rhombohedral Ba$_4$ZrTaRu$_2$O$_{12}$ [R-3m], biaxially strained by -1% in the (0001) plane
functional: r²SCAN+D3(BJ)
theoretical bandgap energy: 0.00 eV

triclinic KSeO$_4$ [P-1]
functional: HSE06
theoretical bandgap energy: 5.70 eV

monoclinic Mn$_6$Fe$_3$Co$_2$Ni [Cc]
functional: HSE06
theoretical bandgap energy: 0.00 eV

cubic Li$_9$NTe$_3$ [Pm-3m]
functional: PBE0-1/3
theoretical bandgap energy: 3.79 eV